DFT results

Within RPBE, wulfenite (PbMoO4) in I41/a (remark: of the electrons alone, at long wavelengths) is found to have a refraction index of 2.19 and a birefringence Δn of 0.0884. In the lab, it shows a refractive index of 2.36 (wulfenite, at 589 nm, mean index, natural mineral) and a size of the birefringence of 0.122 (wulfenite, at 589 nm).
Within r2SCAN+D3, NaBa4Sb3O12 in Im-3m (remark: of the electrons alone, at long wavelengths) is found to have a refraction index of 1.99 and a birefringence Δn of 0.000.
Within r2SCAN with independent particles and HSE06's gap, at 589 nm, ZrO2 in P42/nmc (on the r2SCAN structure) is found to have a refraction index of 2.20 and a birefringence Δn of 0.111. Experimentally, ZrO2 (baddeleyite, P21/c) has a size of the birefringence of 0.07 (single crystal, at 589 nm). Experimentally, ZrO2 (tetragonal, P42/nmc) has a refractive index of 2.05 (film, visible region, approximate).
α-niobium(IV) oxide (using the r2SCAN-rVV10 relaxed structure) was studied in r2SCAN (remark: of the electrons alone, at long wavelengths), where its refraction index equals 3.14 and its birefringence Δn equals 0.0490.
Within HSE06, α-bismuth orthoniobate (remark: of the electrons alone, at long wavelengths) is found to have a refraction index of 2.25 and a birefringence Δn of 0.0563.
Within r2SCANh, antiferroelectric orthorhombic lead hafnium oxide (remark: of the electrons alone, at long wavelengths) is found to have a refraction index of 2.29 and a birefringence Δn of 0.0385.
Within LDA, Ruddlesden-Popper distrontium titanate (remark: of the electrons alone, at long wavelengths) is found to have a refraction index of 2.24 and a birefringence Δn of 0.0658.
Within r2SCAN, BaTm2ZnO5 in Pnma (at the r2SCAN+D4 geometry) (remark: of the electrons alone, at long wavelengths) is found to have a refraction index of 2.04 and a birefringence Δn of 0.0172.